Simulation summary

At the DFT-r2SCAN level, PbSb2O6-type CaSb2O6 (space group P-31m, No. 162) (temperature: 300) shows a κL along the highest-κ direction at room temperature (r2SCAN, BTE) of 16.67 W m⁻¹ K⁻¹, an average LTC at room temperature excluding isotope scattering, from r2SCAN Boltzmann transport calculations of 13.31 W m⁻¹ K⁻¹, a relative weight of four-phonon processes in the scattering of heat-conducting phonons at room temperature (r2SCAN Boltzmann transport) of 3.9 %, a phonon MFP at 50% of cumulative κL at room temperature from the Boltzmann transport equation with r2SCAN of 45.3 nm, a phononic thermal conductivity κph parallel to the crystallographic a axis at room temperature from the BTE at the r2SCAN level of 16.67 W m⁻¹ K⁻¹ and a phonon thermal conductivity along b at room temperature from r²SCAN Boltzmann transport calculations of 16.67 W m⁻¹ K⁻¹. At the r²SCAN+rVV10 level, triclinic In2Te4S (space group P-1, No. 2) (temperature: 300) shows a κL along the highest-κ direction at room temperature (r2SCAN, BTE) of 2.97 W m⁻¹ K⁻¹, an average LTC at room temperature excluding isotope scattering, from r2SCAN Boltzmann transport calculations of 1.47 W m⁻¹ K⁻¹, a relative weight of four-phonon processes in the scattering of heat-conducting phonons at room temperature (r2SCAN Boltzmann transport) of 10.0 %, a phonon MFP at 50% of cumulative κL at room temperature from the Boltzmann transport equation with r2SCAN of 35.0 nm, a phononic thermal conductivity κph parallel to the crystallographic a axis at room temperature from the BTE at the r2SCAN level of 1.00 W m⁻¹ K⁻¹ and a phonon thermal conductivity along b at room temperature from r²SCAN Boltzmann transport calculations of 2.97 W m⁻¹ K⁻¹. According to r²SCAN+rVV10, orthorhombic AlGe2Si2As (space group Pmn21, No. 31) (temperature: 300) has a κL along the highest-κ direction at room temperature (r2SCAN, BTE) of 89.17 W m⁻¹ K⁻¹, an average LTC at room temperature excluding isotope scattering, from r2SCAN Boltzmann transport calculations of 86.36 W m⁻¹ K⁻¹, a relative weight of four-phonon processes in the scattering of heat-conducting phonons at room temperature (r2SCAN Boltzmann transport) of 11.8 %, a phonon MFP at 50% of cumulative κL at room temperature from the Boltzmann transport equation with r2SCAN of 595.8 nm, a phononic thermal conductivity κph parallel to the crystallographic a axis at room temperature from the BTE at the r2SCAN level of 89.17 W m⁻¹ K⁻¹ and a phonon thermal conductivity along b at room temperature from r²SCAN Boltzmann transport calculations of 58.30 W m⁻¹ K⁻¹. At the DFT-r2SCAN level, monoclinic RbTlZnSiTe4 (space group C2/c, No. 15) (temperature: 300) shows a κL along the highest-κ direction at room temperature (r2SCAN, BTE) of 0.27 W m⁻¹ K⁻¹, an average LTC at room temperature excluding isotope scattering, from r2SCAN Boltzmann transport calculations of 0.23 W m⁻¹ K⁻¹, a relative weight of four-phonon processes in the scattering of heat-conducting phonons at room temperature (r2SCAN Boltzmann transport) of 20.0 %, a phonon MFP at 50% of cumulative κL at room temperature from the Boltzmann transport equation with r2SCAN of 13.1 nm, a phononic thermal conductivity κph parallel to the crystallographic a axis at room temperature from the BTE at the r2SCAN level of 0.27 W m⁻¹ K⁻¹ and a phonon thermal conductivity along b at room temperature from r²SCAN Boltzmann transport calculations of 0.23 W m⁻¹ K⁻¹. According to DFT-r2SCAN, YScO3 (space group Ibca) has a κL along the highest-κ direction at room temperature (r2SCAN, BTE) of 7.70 W m⁻¹ K⁻¹. At the DFT-r2SCAN level, trigonal Mg2Si2C2O3 (space group P-3m1, No. 164) (temperature: 300, grain: 20) shows a κL along the highest-κ direction at room temperature (r2SCAN, BTE) of 48.55 W m⁻¹ K⁻¹, an average LTC at room temperature excluding isotope scattering, from r2SCAN Boltzmann transport calculations of 46.44 W m⁻¹ K⁻¹, a relative weight of four-phonon processes in the scattering of heat-conducting phonons at room temperature (r2SCAN Boltzmann transport) of 10.0 %, a phonon MFP at 50% of cumulative κL at room temperature from the Boltzmann transport equation with r2SCAN of 32.2 nm, a phononic thermal conductivity κph parallel to the crystallographic a axis at room temperature from the BTE at the r2SCAN level of 48.55 W m⁻¹ K⁻¹ and a phonon thermal conductivity along b at room temperature from r²SCAN Boltzmann transport calculations of 48.55 W m⁻¹ K⁻¹. At the DFT-r2SCAN level, orthorhombic CsIrTaO6 (cesium iridium tantalum oxide) (space group Imma, No. 74) (temperature: 300) (remark: without scattering by spins) shows a κL along the highest-κ direction at room temperature (r2SCAN, BTE) of 4.47 W m⁻¹ K⁻¹, an average LTC at room temperature excluding isotope scattering, from r2SCAN Boltzmann transport calculations of 4.32 W m⁻¹ K⁻¹, a phononic thermal conductivity κph parallel to the crystallographic a axis at room temperature from the BTE at the r2SCAN level of 4.47 W m⁻¹ K⁻¹, a phonon thermal conductivity along b at room temperature from r²SCAN Boltzmann transport calculations of 4.22 W m⁻¹ K⁻¹ and a c-axis lattice thermal conductivity at room temperature from the Boltzmann transport equation with r2SCAN of 4.26 W m⁻¹ K⁻¹. According to r²SCAN+rVV10, orthorhombic PdBr2 (palladium bromide) (space group Pnnm, No. 58) (temperature: 300) has a κL along the highest-κ direction at room temperature (r2SCAN, BTE) of 4.26 W m⁻¹ K⁻¹, an average LTC at room temperature excluding isotope scattering, from r2SCAN Boltzmann transport calculations of 1.72 W m⁻¹ K⁻¹, a relative weight of four-phonon processes in the scattering of heat-conducting phonons at room temperature (r2SCAN Boltzmann transport) of 27.5 %, a phonon MFP at 50% of cumulative κL at room temperature from the Boltzmann transport equation with r2SCAN of 6.5 nm, a phononic thermal conductivity κph parallel to the crystallographic a axis at room temperature from the BTE at the r2SCAN level of 0.42 W m⁻¹ K⁻¹ and a phonon thermal conductivity along b at room temperature from r²SCAN Boltzmann transport calculations of 0.45 W m⁻¹ K⁻¹.